Calculated properties

HSE06 predicts that a defect pair of an Al-site vacancy and Al-site Zn (V_Al–Zn_Al) in AlN (charge 0, spin 1, about Cs symmetry) (remark: the ground state is unsure; may be spin-contaminated) has a total spin population on the Al atoms of 0.02 electrons, a total spin population on the N atoms of 1.99 electrons and a total spin population on the Zn atoms of -0.01 electrons.
PBEsol on HSE06 geometries predicts that Al-site Au (Au_Al) in sapphire (Al2O3) (charge 0, spin 1, about C3 symmetry) has a total spin population on the Al atoms of 0.01 electrons, a total spin population on the Au atoms of 0.89 electrons and a total spin population on the O atoms of 1.10 electrons.